First-principles data

Compound; Space group; System; Theory; Remark; Result
Sc5As4Te; Immm; -; DFT-r2SCAN; -; "pressure derivative of the highest mode frequency 6.5 cm-1/GPa; mode gamma of the highest-energy phonon 1.97; lowest mode gamma of vibrations at 50 cm-1 or higher 0.0; B 86 GPa"
Ga3AsTe2Se; Cm; electrons; r2SCAN with spin–orbit coupling; The undoped crystal's own electrons and holes change the coefficient by 10 μV/K or more up to 10¹⁸ per cm³ at 900 K, and the second set's often at heavier doping and lower temperature too. Those values hang on the gap, and on giving electrons and holes the same relaxation time. r2SCAN usually makes a gap too narrow. HSE06 gives these bands a gap of 1.31 eV; "absolute Seebeck coefficient S(T = 600 K) at doping level N = 1e+18 cm⁻³ -472 uV/K; absolute Seebeck coefficient S(T = 600 K) at doping level N = 1e+19 cm⁻³ -290 uV/K; absolute Seebeck coefficient S(T = 600 K) at doping level N = 1e+20 cm⁻³ -145 uV/K; absolute Seebeck coefficient S(T = 600 K) at doping level N = 1e+21 cm⁻³ -51 uV/K"
Sr3Al2Ge2; Immm; holes; r2SCAN with spin–orbit coupling; The undoped crystal's own electrons and holes change the coefficient by 10 μV/K or more up to 10²¹ per cm³ at 300 K, up to 10²¹ at 600 K and up to 10²¹ at 900 K, and the second set's often at heavier doping and lower temperature too. Those values, of which some even have their sign reversed, hang on the overlap, and on giving electrons and holes the same relaxation time. r2SCAN can close a real gap. HSE06 gives these bands no gap; "absolute Seebeck coefficient S(T = 600 K) at doping level N = 1e+18 cm⁻³ -5 uV/K; absolute Seebeck coefficient S(T = 600 K) at doping level N = 1e+19 cm⁻³ -5 uV/K; absolute Seebeck coefficient S(T = 600 K) at doping level N = 1e+20 cm⁻³ -5 uV/K; absolute Seebeck coefficient S(T = 600 K) at doping level N = 1e+21 cm⁻³ -10 uV/K"
NaNbSe2; P63/mmc; temp. 600 K; DFT-r2SCAN; -; "median vg of heat-carrying phonons along the κ_max direction 2.0 km s⁻¹; median phonon lifetime (heat-carrying modes, κ_max direction) 6.2 ps"
Ti3SnO8; Immm; -; DFT-r2SCAN; "has imaginary modes; without LO-TO splitting"; ω_max(Γ) 795 1/cm
Sm3Sb5O12; I-43m; -; DFT-r2SCAN; signs depend on the cell's orientation; piezo constant e14 0.27 C/m²
LiMnO(AsO4); P-1; temp. 300 K; r2SCAN+U; -; "lattice thermal conductivity along the a axis 6.3 W/m·K; lattice thermal conductivity along the b axis 7.1 W/m·K; lattice thermal conductivity along the c axis 7.6 W/m·K"
β-Y2Si2O7; C2/m; holes; HSE06 with spin–orbit coupling; -; "absolute Seebeck coefficient S(T = 300 K) at doping level N = 1e+18 cm⁻³ 687 uV/K; absolute Seebeck coefficient S(T = 300 K) at doping level N = 1e+19 cm⁻³ 489 uV/K; absolute Seebeck coefficient S(T = 300 K) at doping level N = 1e+20 cm⁻³ 294 uV/K; absolute Seebeck coefficient S(T = 300 K) at doping level N = 1e+21 cm⁻³ 123 uV/K"
La2PtO4; Cmce; negative charge carriers (e⁻); HSE06 with spin–orbit coupling; -; "absolute Seebeck coefficient S(T = 300 K) at doping level N = 1e+18 cm⁻³ -567 uV/K; absolute Seebeck coefficient S(T = 300 K) at doping level N = 1e+19 cm⁻³ -369 uV/K; absolute Seebeck coefficient S(T = 300 K) at doping level N = 1e+20 cm⁻³ -171 uV/K; absolute Seebeck coefficient S(T = 300 K) at doping level N = 1e+21 cm⁻³ -27 uV/K"
LiNbO3-type MnTiO3; -; -; r2SCAN+U; -; "spontaneous polarization Ps 90.7 μC/cm²; ferroelectric switching barrier (upper bound) 40.3 meV atom⁻¹; upper limit on the depth of the polar energy well 40.3 meV atom⁻¹; upper limit of the intrinsic coercive field 10.3 MV/cm; energy of the nonpolar reference structure relative to the polar phase 40.3 meV atom⁻¹"
Mg3SnTe4; P2/c; -; r2SCAN+rVV10; -; "average phonon frequency of the Mg atoms 164 1/cm; average phonon frequency of the Sn atoms 84 1/cm; average phonon frequency of the Te atoms 88 1/cm"
cubic perovskite NdAlO3; -; negative charge carriers (e⁻); r2SCAN with spin–orbit coupling; -; "max. power factor/τ (T = 300 K) 5.4 ×10¹⁰ W/(m K² s); max. power factor/τ (T = 600 K) 15 ×10¹⁰ W/(m K² s); max. power factor/τ (T = 900 K) 27 ×10¹⁰ W/(m K² s)"
Sr2ZnS3; Pnma; temp. 600 K; DFT-r2SCAN; -; "upper cut-off frequency enclosing 50% of the integrated spectral thermal conductivity κ(ω) 50 1/cm; upper cut-off frequency enclosing 90% of the integrated spectral thermal conductivity κ(ω) 127 1/cm"
alpha-TeO2; -; holes; HSE06 with spin–orbit coupling; -; "absolute Seebeck coefficient S(T = 300 K) at doping level N = 1e+18 cm⁻³ 718 uV/K; absolute Seebeck coefficient S(T = 300 K) at doping level N = 1e+19 cm⁻³ 520 uV/K; absolute Seebeck coefficient S(T = 300 K) at doping level N = 1e+20 cm⁻³ 323 uV/K; absolute Seebeck coefficient S(T = 300 K) at doping level N = 1e+21 cm⁻³ 137 uV/K"
HoAsSe; Pnma; -; DFT-r2SCAN; -; "Se rms displacement from equilibrium along a, ⟨u_a²⟩^(1/2), at 298 K 0.081 angstrom; root-mean-square displacement of selenium atoms along b at 298 K 0.072 angstrom; rms displacement of Se along c at 298 K 0.072 angstrom"
Ag2FeSnSe4; Pmn21; -; r2SCAN+rVV10; -; "Sn rms displacement from equilibrium along a, ⟨u_a²⟩^(1/2), at 298 K 0.124 angstrom; root-mean-square displacement of tin atoms along b at 298 K 0.131 angstrom; rms displacement of Sn along c at 298 K 0.124 angstrom; Se rms displacement from equilibrium along a, ⟨u_a²⟩^(1/2), at 298 K 0.150 angstrom; root-mean-square displacement of selenium atoms along b at 298 K 0.137 angstrom; rms displacement of Se along c at 298 K 0.137 angstrom"